First-principles data

## BaSrAgAuO$_4$ (space group P$\bar{1}$, no. 2)
r²SCAN+D4 results
volume: 17 Å^3/atom